Simulation summary

a (110)-oriented O<sub>6</sub>PbPtSn surface (P4<sub>2</sub>nm) was studied in r2SCAN+rVV10, where its surface energy equals 1.44 J/m².
The (101) surface of Zr2Ni3Si5 (Ibam) (no spin) was studied in r2SCAN meta-GGA, where its surface energy equals 1.19 J/m².
Within r2SCAN meta-GGA, a (010)-oriented O<sub>5</sub>Si<sub>2</sub>Sn surface (P2<sub>1</sub>/c) is found to have a surface energy of 0.28 J/m².
Within r2SCAN meta-GGA, a (411)-oriented cadmium diarsenide surface (I4<sub>1</sub>22) is found to have a surface energy of 0.55 J/m².
Within HSE06 hybrid DFT, AlIn<sub>2</sub>N<sub>3</sub> (Cmc2<sub>1</sub>) is found to have a computed lowest direct bandgap of 2.10 eV.
The (02-21) surface of Ti4Mo3Co (R-3m) was studied in r2SCAN meta-GGA, where its surface energy equals 2.51 J/m².
Ag<sub>2</sub>HgS<sub>3</sub>SeSi (Cm) was studied in r2SCAN meta-GGA, where its net spin moment equals 0.00 μB/atom.
Within r2SCAN+rVV10, CsIn<sub>2</sub>Te<sub>4</sub> (P-1) is found to have a formation energy of -0.54 eV per atom.
Within r2SCAN meta-GGA, LaMgO<sub>6</sub>SbSr (P2<sub>1</sub>) is found to have a V/N of 12.7 Å3/atom.
Within r2SCAN meta-GGA, a (001)-oriented Nb<sub>5</sub>Os<sub>2</sub>W surface (P-4m2) is found to have a surface energy of 2.96 J/m².
Within HSE06 hybrid DFT, ordered Mg<sub>0.75</sub>Hg<sub>0.25</sub>Te (I-42m) is found to have a computed bandgap energy of 2.30 eV.
Within r2SCAN meta-GGA, CrO<sub>18</sub>W<sub>5</sub> (P2<sub>1</sub>) is found to have a weighted surface energy of the Wulff shape of 0.50 J/m², a dominant facet family's share of the equilibrium crystal shape (ECS) area of 59 % and an elongation of the equilibrium crystal habit of 1.02.
Within r2SCAN meta-GGA, F<sub>2</sub>O<sub>3</sub>PY<sub>3</sub>Zn (P4/nmm) is found to have a formation energy of -3.34 eV per atom.
Within r2SCAN meta-GGA, a (110)-oriented Cu<sub>2</sub>InNi surface (Cmcm) (without spin polarization) is found to have a surface energy of 1.13 J/m².
Within r2SCAN meta-GGA, Au<sub>6</sub>Mo<sub>7</sub>Nb<sub>4</sub>Si<sub>20</sub> (I4/mmm) is found to have a V/N of 14.4 Å3/atom.
B<sub>8</sub>Cd<sub>2</sub>PbZr<sub>5</sub> (P3m1) was studied in r2SCAN meta-GGA, where its V/N equals 13.5 Å3/atom.
Within r2SCAN meta-GGA, TiWCo2Ge2 (I-42d) is found to have a shear modulus of 108 GPa and a Young's modulus of 275 GPa.
Within r2SCAN+rVV10, Sn5Se6 (C2/m) is found to have a density ρ of 5.96 g cm⁻³, a decomposition energy ΔE<sub>d</sub> (compound minus competing phases) of 46 meV atom⁻¹, a crystal binding energy relative to isolated atoms of 3.47 eV per atom and a Fermi-level density of states of 0.33 per eV per atom.
AsGa<sub>2</sub>Ge<sub>2</sub>Te (R-3m) was studied in r2SCAN+rVV10, where its shear modulus equals 29 GPa and its Young's modulus equals 72 GPa.
Within r2SCAN+rVV10, Al<sub>2</sub>BeO<sub>6</sub>Si (C2) is found to have a K<sub>0</sub> of 218 GPa.
Cs2BaSrH6 (P21/c) was studied in DD-RSH-CAM with spin-orbit coupling, where its computed bandgap energy equals 4.97 eV.
Ba<sub>3</sub>Se<sub>4</sub>SiTe (P4/ncc) was studied in r2SCAN meta-GGA, where its net spin moment equals 0.00 μB/atom.
Within r2SCAN meta-GGA, C<sub>2</sub>SiZr<sub>3</sub> (P6<sub>3</sub>/mmc) is found to have a density ρ of 5.93 g cm⁻³, a decomposition energy ΔE<sub>d</sub> (compound minus competing phases) of 76 meV atom⁻¹, a crystal binding energy relative to isolated atoms of 7.07 eV per atom and a Fermi-level density of states of 0.28 per eV per atom.
Li2SnTeO6 (Pnn2) was studied in r2SCAN+rVV10, averaged at 300 K, where its average hole effective mass equals 2.79 m_0.